crystal	space group	functional	calculated band gap [eV]
CaB2S4	I-4	HSE06	4.43
FeMoN2	P63/mmc	r²SCAN	0.00